Computed values

Ba9Ge4O [No. 87], [001] axis strained uniaxially by +1% by DFT (PBEsol) (remark: doubtful: the gap is so narrow that the bands may be crossed or inverted) -> theoretical smallest direct gap 0.076 eV
CeNF [No. 166] by DFT (PBEsol) -> theoretical smallest direct gap 0.999 eV
CdHg3MgTe5 [R3m], at 1.5 GPa by HSE06 hybrid DFT -> theoretical smallest direct gap 0.631 eV
Ga2Se2Te [No. 109], biaxially strained by -1.5% in the (001) plane by r²SCAN+D3(BJ) -> theoretical smallest direct gap 2.100 eV